DFT results

At the DFT (r2SCAN) level, MnCr₃Pt₁₂ (Im3̄m) shows a density of electronic states g(E) within roughly 0.4 eV on either side of the Fermi level of 1.041 states/eV per atom, a near-EF spin polarization of 46.53 %, a shear modulus (VRH average) of 91.11 GPa, an E_VRH of 242.2 GPa, an elastic stiffness coefficient c11 of 335.9 GPa and an elastic stiffness coefficient c12 of 186.9 GPa.

According to DFT-PBEsol, MgHf4TiNi6 (Imm2) (+0.5% biaxial strain in the (001) plane) has a density of electronic states g(E) within roughly 0.4 eV on either side of the Fermi level of 0.792 states/eV per atom, a total energy per atom referenced to zero strain of 0.409 meV per atom and a mean in-plane normal stress in the tension-positive convention of 0.980 GPa.